## fully passivated Ge(100)-2×1 with one SH on each dimer atom along one side of the row and one H on each along the other, band of the S-H stretch of SH bonded to Ge (4 modes per cell), simulation cell of 1.3 nm²
r²SCAN+rVV10 results
remark: not checked against measurements; this method's intensities are noisy on Si and Ge, and weak ones by twofold or more
infrared intensity (per cell, field normal to the surface): 0.4 km/mol

## α-cristobalite SiO2(101) with 4.9 single silanols per nm², band of the bend of OH bonded to Hf and Si (mixed with the bend of OH bonded to Si; motion of the slab's own bonds; the higher in wavenumber of 2 such; 2 modes per cell) at the reacting site before the step Hf-O-H* + ZrCl4 → Hf-O-ZrCl3* + HCl (earlier: HfCl4 binds at O-H and loses Cl as HCl, then H2O replaces the grafted group's Cl with OH, releasing HCl (three times)), 1.6 nm² cell
DFT-PBEsol results
remark: not checked against measurements
infrared intensity (per cell, field normal to the surface): 270 km/mol

## Si(111) with a full monolayer of H in on-top sites, band of the umbrella of CH3 bonded to C (3 modes per cell) at the reacting site after the step Si-H* + Hf(NEtMe)4 → Si-Hf(NEtMe)3* + HNEtMe, simulation cell of 1.2 nm²
DFT-PBEsol results
remark: not checked against measurements; the product may have lower forms; rough, from few k-points
infrared intensity (per cell, summed over both in-plane directions): 91 km/mol

## β-Si₃N₄(0001) functionalized with NH₂ at 6.0/nm² and NH at 6.0/nm², band of the wag of NH2 bonded to Hf and Si (one mode per cell) at the reacting site after the step N-H* + Hf(NMe2)4 → N-Hf(NMe2)3* + HNMe2, simulation cell of 1.5 nm²
DFT-PBEsol results
remark: not checked against measurements; the product may have lower forms
infrared intensity (per cell, field normal to the surface): 20 km/mol

## AlN(0001) with a full mixed monolayer on the first-layer Al atoms (75% NH₂, 25% NH₃), band of the torsion of NH3 bonded to Al (mixed with the motion of the slab's own bonds; one mode per cell), simulation cell of 1.0 nm²
DFT-PBEsol results
remark: not checked against measurements; the slab has an unscreened polarization field
infrared intensity (per cell, field normal to the surface): 9.9 km/mol

## hydroxylated alpha-Al₂O₃ (0001) carrying 15.3 × 10¹⁴ bridging OH/cm², band of the O-H stretch of weakly hydrogen-bonded OH bonded to two Al (2 modes per cell) at the reacting site after the step O-H* + O-MoF5* → (O)2MoF4* + HF (earlier: MoF6 binds at O-H and loses F as HF), simulation cell of 1.4 nm²
rev-vdW-DF2 results
remark: not checked against measurements; the product may have lower forms
infrared intensity (per cell, field normal to the surface): 34 km/mol

## HfO₂(1̄11) (monoclinic, hydroxylated, terminal OH 2.3/nm², bridging OH 2.3/nm²), band of the O-H stretch of OH bonded to Hf (one mode per cell) at the reacting site after the step Mo(CO)6 → Mo(CO)5* + CO, simulation cell of 1.3 nm²
r²SCAN+rVV10 results
remark: not checked against measurements; the product may have lower forms
infrared intensity (per cell, field normal to the surface): 8.2 km/mol

## clean Ru(0001) surface, band of the up-and-down vibration of H bonded to three Ru (one mode per cell) at the reacting site after the step H2O → OH* + H* (H2O dissociates at a bond to H), simulation cell of 1.0 nm²
DFT-PBEsol results
remark: not checked against measurements; the product may have lower forms
infrared intensity (per cell, field normal to the surface): 0.2 km/mol

## dimerized 2×1 (100) surface of Si₀.₅Ge₀.₅ with one hydrogen atom chemisorbed on each dimer atom, band of the Ge-H stretch of GeH bonded to Ge and two Si (one mode per cell) at the reacting site after the step Si-H* + HfCl4 → Si-HfCl3* + HCl, simulation cell of 1.2 nm²
DFT-PBEsol results
remark: not checked against measurements; one random arrangement of the alloy; the product may have lower forms; rough, from few k-points
infrared intensity (per cell, summed over both in-plane directions): 52 km/mol